Computed values

Formula; System; Method; Remark; C 1s binding energy shift relative to C bonded to 2 F and C in gas-phase C4F6 [eV]
dried a-SiO2 with strained, exposed Si atoms and 1.4 free OH groups per nm²; "C atom (in C4F6; bonded to 2 F and C) of reacted hexafluorobutadiene (inserted into a surface Si-O bond), coverage 0.69 per nm²"; PBEsol ΔSCF on r2SCAN+rVV10 geometries; "not checked against measurements; one small patch, and a learned potential made the glass; the surface is metastable, as it has a lower form; other products may be lower"; -0.66